Computed values

ordered Pb<sub>3</sub>Sn<sub>2</sub>S<sub>3</sub>Te<sub>0.5</sub>Se<sub>1.5</sub> (Cm, #8) was studied in HSE06 (remark: doubtful: it includes the strain energy of another functional's geometry), where its mixing enthalpy with respect to R3m Pb<sub>3</sub>Sn<sub>2</sub>S<sub>3</sub>Se<sub>2</sub> and R3m Pb<sub>3</sub>Sn<sub>2</sub>S<sub>3</sub>Te<sub>2</sub> equals 3.303 meV/atom. The (110) face of Mn-Co-Al compound MnCo<sub>2</sub>Al<sub>3</sub> (P4/mmm, #123) (4.0 Å film) was studied in PET-OMat-S (machine-learned potential), where its surface energy σ equals 2.0 J m-2.